Computed values

| crystal | symmetry | system | theory | valence-band deformation potential [eV] |
|---|---|---|---|---|
| ZnCsSb | P6₃/mmc | temperature: 600, bands: hse06, carriers: holes, doping: 19 | strained cells' levels (r²SCAN, without spin-orbit coupling) | 3.2 |
| Zn₂CdTe₃ | Cc | temperature: 600, bands: hse06, carriers: holes, doping: 19 | strained cells' levels (r²SCAN, without spin-orbit coupling) | 2.1 |
| β-As₂Te₃ | R3̄m | temperature: 300, bands: hse06, carriers: holes, doping: 19 | strained cells' levels (r²SCAN, without spin-orbit coupling) | 3.8 |
| Nb₂SiTe₄ | P2₁/c | temperature: 600, bands: hse06, carriers: holes, doping: 19 | strained cells' levels (r²SCAN, without spin-orbit coupling) | 1.8 |
| ordered GeAs₁.₅P₀.₅ | Pmm2 | temperature: 900, bands: hse06, carriers: holes, doping: 19 | strained cells' levels (r²SCAN, without spin-orbit coupling) | 1.4 |
| ZnAg₂SiTe₄ | I4̄2m | temperature: 600, bands: hse06, carriers: holes, doping: 19 | strained cells' levels (r²SCAN, without spin-orbit coupling) | 2.6 |
| Pb3GeTe3S | R3m | temperature: 300, bands: hse06, carriers: holes, doping: 19 | strained cells' levels (r²SCAN, without spin-orbit coupling) | 1.9 |
| HgMo3S6 | P6322 | temperature: 900, bands: hse06, carriers: holes, doping: 19 | strained cells' levels (r²SCAN, without spin-orbit coupling) | 3.6 |
| hexagonal GeSb₂Te₄ | R3̄m | temperature: 600, bands: hse06, carriers: holes, doping: 19 | strained cells' levels (r²SCAN, without spin-orbit coupling) | 5.9 |
| GaZn₂HgCu₃SiTe₈ | P222 | - | strained cells' levels (r²SCAN, without spin-orbit coupling) | 2.1 |
| Ag2MgSnTe4 | I-4 | temperature: 300, bands: hse06, carriers: holes, doping: 19 | strained cells' levels (r²SCAN, without spin-orbit coupling) | 1.9 |
| La3Ag3Bi4 | I-43d | temperature: 900, bands: hse06, carriers: holes, doping: 19 | strained cells' levels (r²SCAN, without spin-orbit coupling) | 1.2 |
| Cd₅OS₄ | I4̄m2 | - | strained cells' levels (r²SCAN, without spin-orbit coupling) | 1.3 |
| CuLi₂Sb | F4̄3m | temperature: 600, bands: hse06, carriers: holes, doping: 19 | strained cells' levels (r²SCAN, without spin-orbit coupling) | 1.8 |
| MgTe₉ | C2 | temperature: 600, bands: hse06, carriers: holes, doping: 19 | strained cells' levels (r²SCAN, without spin-orbit coupling) | 1.9 |
| Ta₂Au₃Cu₃Se₈ | R3m | - | strained cells' levels (r²SCAN, without spin-orbit coupling) | 0.8 |
| CdZnSb2 | Pca21 | - | strained cells' levels (r²SCAN, without spin-orbit coupling) | 1.8 |
| ZnHgSeS | R3m | - | strained cells' levels (r²SCAN, without spin-orbit coupling) | 2.9 |
| BiHgSrNa | P4₂/mmc | temperature: 300, bands: hse06, carriers: holes, doping: 19 | strained cells' levels (r²SCAN, without spin-orbit coupling) | 2.5 |
| K₃Sb₇O₉S₃ | P6₃ | - | strained cells' levels (r²SCAN, without spin-orbit coupling) | 1.4 |
| ordered Sn₀.₅Ge₀.₅Te | Pmc2₁ | - | strained cells' levels (r²SCAN, without spin-orbit coupling) | 1.9 |
| Ga₂ZnIr | P4₂nm | temperature: 600, bands: hse06, carriers: holes, doping: 19 | strained cells' levels (r²SCAN, without spin-orbit coupling) | 2.0 |
| Bi₄Au₃La₃ | I4̄3d | temperature: 300, bands: hse06, carriers: holes, doping: 19 | strained cells' levels (r²SCAN, without spin-orbit coupling) | 1.1 |
| CdAsP | Pna21 | temperature: 300, bands: hse06, carriers: holes, doping: 19 | strained cells' levels (r²SCAN, without spin-orbit coupling) | 1.2 |